Computed values

With DFT-PBE, we obtain for tetragonal ZrO₂ a static permittivity of 91.3. When ZrO2 (P42/nmc) is measured, the static permittivity is 26 (tetragonal, ceramic, 298 K, at 100 kHz).
With DFT-PBEsol, we obtain for Na2HgI4 (I-4) a mean electron mass of 0.40 m_e.